{"formula": "[Pb(C3H4N2)2(H2O)2]2+ in water", "case": "distorted seesaw, singlet, ligand bound by 2 ring N, protonated at ring N ×2; ligand, in any protonation state: imidazole", "xc": "B3LYP-D4/C-PCM with no outer waters", "shortest bond length from Pb to the ligand's ring N [Å]": 2.419, "longest bond length from Pb to the ligand's ring N [Å]": 2.427, "r_min(Pb–O_water) [Å]": 2.613, "maximum Pb–O distance to coordinated water [Å]": 2.629}
{"formula": "Zn-Hf co-doped wurtzite AlN with 8.33% Zn and 8.33% Hf on the cation sites", "case": "Al40Zn4Hf4N48 SQS (one configuration), (0001) film strained biaxially by -2%, homogeneous +P to -P or reverse switching through the layered hexagonal structure", "xc": "GGA-PBEsol", "remark": "not checked against measurements", "ferroelectric switching barrier [meV per formula unit]": 470.6, "reaction energy of polarization switching, E_final − E_initial, without dopant rearrangement [meV per formula unit]": 4.1, "switched charge density along c divided by two (Ps) [μC cm⁻²]": 135.7}
{"formula": "amorphous Ga-Zn oxide (Ga:Zn = 1:1)", "case": "Ga atom (bonded to 4 O; 3.62 Å from the defect) at an O vacancy with one H 2.2 Å away (charge -1; as H on metal; the missing O was bonded to 1 Ga and 3 Zn; the metals nearest to the vacant site are Zn at 1.5 Å, Zn at 1.9 Å, Zn at 2.1 Å, Ga at 2.3 Å and Ga at 3.4 Å)", "xc": "r²SCAN", "remark": "such values missed their lab check; a learned potential made the glass; the structure isn't a minimum in HSE06; metals trap two of the electrons", "C_Q(⁷¹Ga) [MHz]": 10.2, "EFG asymmetry parameter η": 0.54}
{"formula": "gaseous InF3", "case": "name: indium trifluoride", "xc": "binary-encounter-Bethe (BEB) theory on Hartree-Fock orbitals with an ωB97M-V threshold", "remark": "this method missed its lab check", "peak total electron-impact ionisation cross-section [Å²]": 6.44}